Computed values

* GaYN2 (space group P3m1): DFT (PBEsol) effective mass of electrons 0.18 m_e
* CdHg4S5 (space group I-4m2), +1.5% uniaxial strain along [110]: Stillinger-Weber (force field) strain energy Es 0.998 meV atom⁻¹, axial stress under uniaxial loading (tensile positive) 0.863 GPa
* GaY2AsN4 (space group P3m1), at 3 GPa: DFT (PBE) calculated bandgap 0.00 eV
* Zn4S3O (space group Cm), -1.2% biaxial strain in the (010) plane: PBEsol+D3 V/N 16.9 Å³ per atom